Calculated properties

1. cubic Fe2TiGe (Fm-3m), in the HfFe2Ge lattice: r2SCAN (remark: doubtful: the run may have ended in a false, metastable or unconverged electronic or spin state) net magnetic moment μ 0.79 μB/atom
2. rhombohedral InCaCl3 (R3m): PET-OMAD-S (machine-learned potential) bulk modulus K 21 GPa
3. trigonal Pt3Ti2ZrSi3 (P3m1), -2% (0001) biaxial strain: HSE06 calculated VBM–CBM gap 1.72 eV
4. Ba3Al2In4 (C2/m), at 3 GPa: PBEsol cell volume per atom 28.8 A^3/atom
5. monoclinic CdZnMg4O6 (C2): HSE06 strong-absorption onset (α = 10 μm⁻¹) 5.274 eV, reflectance at 589 nm 8.123 %, real refractive index (589 nm) 1.797, absorption index k at 589 nm 0.000, real refractive index (193 nm) 2.022, absorption index k at 193 nm 0.299
6. orthorhombic ordered Ga0.5Al0.5P0.625As0.375 (Pmm2), at 4 gigapascals: BLYP calculated direct band gap 1.606 eV
7. rhombohedral SbSe2 (R-3m): r2SCAN (remark: doubtful: it includes the strain energy of another functional's geometry) formation enthalpy -0.16 eV/atom
8. CoNi2Cu5 (C2/m): PBEsol reflectance at 589 nm 64.75 %, real refractive index (589 nm) 2.280, absorption index k at 589 nm 3.888, real refractive index (193 nm) 1.149, absorption index k at 193 nm 1.873
9. Sr2Pt3LiSb4 (P-4m2): HSE06 formation enthalpy -0.91 eV/atom
10. rhombohedral HgSn4S5 (R-3m): vdW-DF (remark: doubtful: the gap is so narrow that the bands may be crossed or inverted) calculated direct band gap 0.196 eV
11. monoclinic C14H24Si2 (C2/m): MVS (remark: doubtful) CBM effective mass 2.93 m_e
12. C15 HfNi2 (Fd-3m): r2SCAN calculated VBM–CBM gap 0.00 eV
13. triclinic RuLaBa2O6 (P-1): r²SCAN+rVV10 net magnetic moment μ 0.30 μB/atom
14. triclinic ordered Zn1.5Cd0.5GaNO2 (P1), +1.5% [100] uniaxial strain, lateral dimensions fixed: r2SCAN CBM effective mass 0.16 m_e
15. tetragonal Ti5Co4Nb (P4/mmm): PBEsol cell volume per atom 13.6 A^3/atom
16. cubic CaCu3Te4 (P-43m): SevenNet-l3i5 (machine-learned potential) cell volume per atom 26.6 A^3/atom
17. rhombohedral AlAu6 (R-3), at 5 gigapascals: r2SCAN lattice parameter a 11.83 Å, c lattice constant 2.902 Å, density 17.11 g/cm³, ⟨dNN⟩ 2.610 Å, shortest Au–X distance (X in the first shell) 2.610 Å, maximum first-shell bond length around gold 2.941 Å
18. ZrCoCu4 (F-43m): MACE-MPA-0 (machine-learned potential) (remark: without LO-TO splitting) top zone-centre optical mode 306 cm^-1
19. tetragonal Sc2CS (P-4m2): PET-OMat-S (machine-learned potential) (remark: without LO-TO splitting) top zone-centre optical mode 558 cm^-1
20. monoclinic Bi2FeF8 (C2/m): HSE06 cell volume per atom 14.9 A^3/atom
21. monoclinic Ta2SnSe4 (C2/m): BEEF-vdW mean density of states in a window of roughly ±0.2 eV centred on EF 0.421 states/eV per atom
22. tetragonal Pd5Pt2Fe2Mn (P4/mmm), in the MnFe2Pt2Ni5 lattice: r2SCAN mean density of states in a window of roughly ±0.2 eV centred on EF 0.702 states/eV per atom, spin polarisation near the Fermi level -26.91 %, maximum local spin moment 3.811 Bohr magnetons
23. RuIr3O8 (Immm): r2SCAN formation enthalpy -1.02 eV/atom
24. orthorhombic Na2SeO4 (Cmcm), +0.75% strain applied along the [010] axis: HSE06@PBE calculated direct band gap 5.633 eV
25. tetragonal PbCsBr3: LDA CBM effective mass 0.23 m_e
26. monoclinic Cu2SiSe3 (Cm), 56% unlike-species pairs, Cm ordering: PBEsol (remark: doubtful: it relaxed to a cell whose proportions differ from the given one's by over 8%) cell volume per atom 20.5 A^3/atom
27. orthorhombic RuCaSi3 (Cmmm): optB86b-vdW calculated VBM–CBM gap 0.00 eV
28. orthorhombic CuNiLa2Si4 (Amm2): PBEsol mean density of states in a window of roughly ±0.2 eV centred on EF 0.284 states/eV per atom
29. NbW2MoS8 (Pmm2): r2SCAN (remark: doubtful: it includes the strain energy of another functional's geometry) formation enthalpy -0.99 eV/atom
30. monoclinic ordered Hf0.5Ti0.5SnS4 (C2/m), +2.4% (001) biaxial strain: optPBE-vdW ΔE vs. the undeformed cell 6.858 meV per atom, average in-plane normal stress (+ tensile, − compressive) 1.977 GPa
31. tetragonal Sn4Ir5Hf (P4/mmm), in the HfIr5Al4 lattice: vdW-DF-C09 mean density of states in a window of roughly ±0.2 eV centred on EF 0.790 states/eV per atom
32. monoclinic C7H13ClN2O5 (P21/c), [001]–[010] shear strain: +2.4%: rVV10 CBM effective mass 3.59 m_e